Calculated properties

formula, case, method, remark, vertical -1 → 0 trap level referenced to the VBM of 4H-SiC [eV], lattice relaxation energy following the vertical -1 → 0 transition [eV], mass-weighted structural difference between the equilibrium geometries in charge states 0 and -1 [amu^½ Å]
oxygen interstitial (O_i) in the vicinity of the SiO2–4H-SiC(1-100) interface, "5.5 Å into 4H-SiC from interface 2, bonded to 1 C + 1 Si at charge 0 and to 4 Si at charge -2", HSE06, one site in one model; one charge is only metastable; this method missed its lab check, 3.08, 0.40, 0.9